Simulation summary

ferroelectric orthorhombic HfO₂, Y-for-Hf substitution adjacent to H in an interstitial position, charge +1, spin 1/2, about C1 symmetry, nucleus: O with 3 Hf at 2.06 to 2.31 Å and 1 O at 2.36 Å, 2.36 Å from the atom with the most spin; HSE (remark: the electron may be partly the host's own); isotropic ¹⁷O HFCC -40.9 MHz; A_dip(¹⁷O) (A∥ = A_iso + 2A_dip) -48.1 MHz; electric quadrupole interaction constant eQV_zz/h of O-17 -4.67 MHz; η_EFG 0.44; spin density integrated over the atom's Voronoi cell 0.294 electrons; integrated s spin density inside the atomic PAW sphere 0.007 electrons